Crystal, Space group, System, Theory, Remark, ΔEf [eV]
Ba2TiRuO6, P4/mmm, "neutral O interstitial, 30-atom supercell, referenced to the pure elements", GGA-PBEsol, doubtful, 2.1
Ge3Sb2SeTe5, Cm, "neutral Ge-on-Te antisite (site 1 of 5), 33-atom cell, from the pure elements", MACE-MPA-0 (machine-learned potential), doubtful: it includes the strain energy of another functional's geometry, 0.9
MgIn2VO6, R3, "neutral vanadium on the Mg site, 40-atom supercell, referenced to the pure elements", N12, doubtful: it includes the strain energy of another functional's geometry, 1.2
Y4AgSeS2, P2/m, "neutral Se on the Ag site, 32-atom supercell, referenced to the pure elements", MACE-MPA-0 (machine-learned potential), -, -3.4